Crystal & Symmetry & Theory & Remark & Maximum zone-center phonon frequency (no LO-TO splitting) [1/cm] \\
\hline
Pt5Ag3 & Cmmm & HSE & without LO-TO splitting & 200 \\